Simulation summary

[DFT-PBEsol] Al (space group Fm-3m), Ta randomly substituted for Al, c = 12.0/100 per lattice site: typical Ta–Ta nearest-neighbor distance = 2.84 Å, typical nearest-neighbor distance from Ta to Al = 2.77 Å, typical Al–Al nearest-neighbor distance = 2.78 Å